Calculated properties

At the hybrid DFT (HSE06) level, the point defect Fe(Al) in alpha-Al₂O₃ [R3̄c] (in its lowest form at each charge) (remark: the supercell may bias an open shell's anisotropy; not checked against measurements) shows a biaxial strain coefficient of the formation energy, (001) plane, tensile strain positive, charge state q = 0 of -116 meV/% and a formation energy change per unit tensile strain under [100] uniaxial stress, defect charge 0 of -41 meV/%. At the hybrid DFT (HSE06) level, the point defect Ruᵢ in monoclinic HfO₂ [P2₁/c] (in its lowest form at each charge) (remark: the spin is unsure; the supercell may bias an open shell's anisotropy; not checked against measurements) shows a linear strain dependence of the formation energy under in-plane biaxial tension on (001), defect charge +2, Fermi level pinned at the valence band edge of -165 meV/% and a strain sensitivity of the charged-state formation energy at the VBM, q = +2, uniaxial tensile stress along [100], signed per unit tensile strain of -36 meV/%. According to hybrid DFT (HSE06), Zn on Ga's site next to Zn on Ga's site in InGaZnO4 [P2/m] (with its cations ordered, in its lowest form at each charge) (remark: the supercell may bias an open shell's anisotropy; not checked against measurements) has a linear strain dependence of the formation energy under in-plane biaxial tension on (001), defect charge -1, Fermi level pinned at the valence band edge of -111 meV/% and a strain sensitivity of the charged-state formation energy at the VBM, q = -1, uniaxial tensile stress along [100], signed per unit tensile strain of -8 meV/%. According to DFT (r2SCAN), the Cl(O)–N(O) pair in β-Ga₂O₃ [C2/m] (in its lowest form at each charge) (remark: the supercell may bias an open shell's anisotropy; not checked against measurements) has a linear strain dependence of the formation energy under in-plane biaxial tension on (001), defect charge +1, Fermi level pinned at the valence band edge of -174 meV/% and a strain sensitivity of the charged-state formation energy at the VBM, q = +1, uniaxial tensile stress along [100], signed per unit tensile strain of -26 meV/%. According to DD-r2SCAN, the point defect Ir(Si) in beta-Si₃N₄ (in its lowest form at each charge) (remark: the supercell may bias an open shell's anisotropy; not checked against measurements) has a biaxial strain coefficient of the formation energy, (001) plane, tensile strain positive, charge state q = 0 of -160 meV/%, a strain sensitivity of the defect formation energy under [100] uniaxial tensile stress, signed minimum over orientations (q = 0) of -187 meV/% and a dE_f/dε for uniaxial stress ∥ [100] (ε > 0 in tension, q = 0, max. over orientations) of 41 meV/%. At the hybrid DFT (HSE06) level, the point defect Pd(Zr) in monoclinic ZrO₂ [P2₁/c] (in its lowest form at each charge) (remark: the supercell may bias an open shell's anisotropy; not checked against measurements) shows a linear strain dependence of the formation energy under in-plane biaxial tension on (001), defect charge -1, Fermi level pinned at the valence band edge of -48 meV/% and a strain sensitivity of the charged-state formation energy at the VBM, q = -1, uniaxial tensile stress along [100], signed per unit tensile strain of -59 meV/%. At the DD-r2SCAN level, the W(Hf)–Hᵢ pair in ordered Hf₀.₅Zr₀.₅O₂ [Pc] (an ordered alloy, in its lowest form at each charge) (remark: the supercell may bias an open shell's anisotropy; not checked against measurements) shows a linear strain dependence of the formation energy under in-plane biaxial tension on (001), defect charge +1, Fermi level pinned at the valence band edge of 20 meV/% and a strain sensitivity of the charged-state formation energy at the VBM, q = +1, uniaxial tensile stress along [100], signed per unit tensile strain of -12 meV/%. According to DD-r2SCAN, the point defect Irᵢ in alpha-quartz SiO₂ (in its lowest form at each charge) (remark: the supercell may bias an open shell's anisotropy; not checked against measurements) has a linear strain dependence of the formation energy under in-plane biaxial tension on (001), defect charge +1, Fermi level pinned at the valence band edge of -101 meV/%, a lowest slope of formation energy vs. tensile strain among defect orientations, uniaxial stress along [100], charge +1, Fermi level at the valence band maximum of -54 meV/% and a max ∂E_form/∂ε for [100] uniaxial stress, tension positive, maximum taken over orientations, charge state q = +1, εF = VBM of -21 meV/%. At the HSEsol level, the V(Mg)–V(Mg) pair in MgO (in its lowest form at each charge) (remark: the pair may not be bound; the supercell may bias an open shell's anisotropy; not checked against measurements) shows a minimum dE_f/dε over defect orientations for biaxial tensile strain in the (001) plane, q = -3, EF at the VBM of -157 meV/%, a maximum dE_f/dε over defect orientations for biaxial tensile strain in the (001) plane, q = -3, EF at the VBM of -145 meV/%, a lowest slope of formation energy vs. tensile strain among defect orientations, uniaxial stress along [110], charge -3, Fermi level at the valence band maximum of -91 meV/% and a max ∂E_form/∂ε for [110] uniaxial stress, tension positive, maximum taken over orientations, charge state q = -3, εF = VBM of -43 meV/%. According to DD-r2SCAN, N on O's site next to interstitial H in bixbyite In2O3 [Ia-3] (in its lowest form at each charge) (remark: the pair may not be bound; the supercell may bias an open shell's anisotropy; not checked against measurements) has a minimum dE_f/dε over defect orientations for biaxial tensile strain in the (001) plane, q = +3, EF at the VBM of -220 meV/%, a maximum dE_f/dε over defect orientations for biaxial tensile strain in the (001) plane, q = +3, EF at the VBM of -64 meV/%, a lowest slope of formation energy vs. tensile strain among defect orientations, uniaxial stress along [110], charge +3, Fermi level at the valence band maximum of -85 meV/% and a max ∂E_form/∂ε for [110] uniaxial stress, tension positive, maximum taken over orientations, charge state q = +3, εF = VBM of -1 meV/%. According to hybrid DFT (HSE06), F on O's site next to a vacancy of Si in Si2N2O [Cmc21] (in its lowest form at each charge) (remark: the supercell may bias an open shell's anisotropy; not checked against measurements) has a linear strain dependence of the formation energy under in-plane biaxial tension on (001), defect charge -2, Fermi level pinned at the valence band edge of -194 meV/% and a strain sensitivity of the charged-state formation energy at the VBM, q = -2, uniaxial tensile stress along [100], signed per unit tensile strain of -90 meV/%. At the DFT (r2SCAN) level, the point defect Cr(Ti) in anatase (TiO₂) (in its lowest form at each charge) (remark: the supercell may bias an open shell's anisotropy; not checked against measurements) shows a linear strain dependence of the formation energy under in-plane biaxial tension on (001), defect charge +1, Fermi level pinned at the valence band edge of 56 meV/%, a lowest slope of formation energy vs. tensile strain among defect orientations, uniaxial stress along [100], charge +1, Fermi level at the valence band maximum of -3 meV/% and a max ∂E_form/∂ε for [100] uniaxial stress, tension positive, maximum taken over orientations, charge state q = +1, εF = VBM of 48 meV/%.